When an O atom (of a hydroxyl; neighbours Ga at 1.91 Å (which has 5 O), Zn at 2.15 Å (4 O); H at 0.977 Å; 0.98 Å from the defect) at interstitial H (charge -1; as a hydroxyl; nearest metals Ga at 2.4 Å, In at 2.5 Å, Ga at 2.7 Å, Zn at 2.7 Å and In at 2.7 Å) in In-Ga-Zn oxide (amorphous, 2:1:1 metal atomic ratio) is calculated with LAK ΔSCF on r²SCAN geometries (remark: a learned potential made the glass; metals trap two of the electrons, and in HSE06 such forms are almost never as stable as charge +1; includes a lasting rearrangement of the glass; without the cell's charged background, about 0.2 eV higher per unit of positive charge), the O 1s XPS binding energy shift vs. the mean over O atoms in the defect-free film is 0.72 eV.
When an O atom (neighbours Ga at 1.92 Å (which has 4 O), Zn at 2.13 Å (4 O), In at 2.14 Å (6 O), In at 2.16 Å (5 O); 3.77 Å from the defect) at an O vacancy holding two H (charge 0; as two H on metals; the missing O was bonded to 2 Ga and 1 Zn; nearest metals Ga at 1.8 Å, Ga at 2.4 Å, Zn at 2.6 Å, Ga at 3.0 Å and Ga at 3.6 Å) in In-Ga-Zn oxide (amorphous, 1:4:1 metal atomic ratio) is calculated with LAK ΔSCF on r²SCAN geometries (remark: not checked against measurements; a learned potential made the glass; includes a lasting rearrangement of the glass), the O 1s XPS binding energy shift vs. the mean over O atoms in the defect-free film is 0.39 eV.
We ran HSE06 ΔSCF on r²SCAN geometries on an O atom (neighbours Ga at 1.93 Å (which has 4 O), In at 2.10 Å (6 O), In at 2.17 Å (6 O), In at 2.34 Å (7 O)) in indium gallium oxide (amorphous, 2 In per 1 Ga) (defect-free, quenched sample 4) (remark: not checked against measurements; a learned potential made the glass) and found that its O 1s XPS binding energy shift vs. the mean over O atoms in the defect-free film is 0.10 eV.
When a surface O atom (bonded to 2 La, and to C of the adsorbate; 1.2 Å above the adsorbate-free surface's top heavy atom) beside reacted hexafluorobutadiene (split into 3 × F (on La) and C4F3 (on La and O)) on bare hexagonal La2O3(0001) (coverage 0.83 per nm²) is calculated with HSE06 ΔSCF on r²SCAN+rVV10 geometries (remark: its lab check passed, but had no case like this; the substrate's O line converged slowly; other products may be lower; a little less sure, as it converged slowly), the O 1s BE shift from the substrate signal is 3.62 eV.